Computed values

Calculations on Pt₁₂Pd₂Au intermetallic (C2/m) with DFT-PBEsol yield an energy of mixing from Pt4Pd and Pt4Au in the R-3m structure of -2.630 meV/atom.